Computed values

HSE06 on r2SCAN geometries predicts that an O atom (bonded to 1 In and 2 Ga; 3.82 Å from the defect) at interstitial H (charge +1; as a hydroxyl; nearest metals Ga at 2.4 Å, Ga at 2.7 Å, Zn at 2.7 Å, Ga at 2.8 Å and Ga at 3.2 Å) in amorphous InGaZnO4 (a-InGaZnO4) (remark: such values missed their lab check; a learned potential made the glass; includes a lasting rearrangement of the glass) has a quadrupole coupling C_Q of ¹⁷O of 5.77 MHz.
RPBE//rev-vdW-DF2 predicts that atomic F adsorbed on Al-terminated θ-CuAl2(001) (remark: the same calculation in rev-vdW-DF2 missed its lab check) has an adsorption energy (negative if bound) of -5.24 eV and a formation energy (against HF(g) and H2(g)) of -1.56 eV.
RPBE//rev-vdW-DF2 gives the reaction Mo(N(CH3)2)4* → Mo(CH3NCH2)(N(CH3)2)3* + H* on Mo(321) (remark: this method puts whole depositions too far uphill) a reaction energy (each species adsorbed separately) of -1.17 eV.
r2SCAN+rVV10//rev-vdW-DF2 gives scission of chemisorbed SiClI2 into adsorbed SiClI and adsorbed I on CsCl-type RuSi(110) with Ru/Si termination (remark: the same calculation in rev-vdW-DF2 missed its lab check) an activation barrier from the adsorbed reactant of 0.49 eV.